H in Rh with 10 ppm Cu at 145 °C and +0.7 GPa was studied in GGA-PBE (remark: positive pressure is hydrostatic tension), where its binding energy Eb of the trap site equals 0.0545 eV.
Within VASP (PBEsol), H in Al doped with 10000 ppm Sc at T = 105 °C is found to have a binding energy Eb of the trap site of 0.288 eV and a log₁₀ of the permeability Φ in mol/(m·s·Pa^0.5) of -17.47.
Within GGA-PBE, H in Rh doped with 10000 ppm In under +1.2 GPa at T = 141 °C (remark: positive pressure is hydrostatic tension) is found to have a binding energy Eb of the trap site of 0.0327 eV.
Within our DFT code (LDA), H in W doped with 1000 ppm Ir at T = 300 °C is found to have a binding energy Eb of the trap site of 0.357 eV, an apparent diffusivity (log10 of the value in m²/s) of -8.876, a log10 of the apparent Sieverts' law constant in mol/(m³ Pa^0.5) of -5.87 and a log₁₀ of the permeability Φ in mol/(m·s·Pa^0.5) of -14.74.
Within VASP (PBEsol), H in W doped with 10 ppm Ti at T = 260 °C is found to have a binding energy Eb of the trap site of 0.292 eV, an apparent diffusivity (log10 of the value in m²/s) of -8.508, a log10 of the apparent Sieverts' law constant in mol/(m³ Pa^0.5) of -8.11 and a log₁₀ of the permeability Φ in mol/(m·s·Pa^0.5) of -16.62.